Calculated properties

Formula & Symmetry & Method & Mean Rb Bader volume [Å³] & Mean Ag Bader volume [Å³] & Mean Cu Bader volume [Å³] & Mean Te Bader volume [Å³] \\
\hline
monoclinic Ag$_2$CuRbTe$_2$ & #12 & r²SCAN+rVV10 & 28.7 & 20.5 & 15.6 & 38.1 \\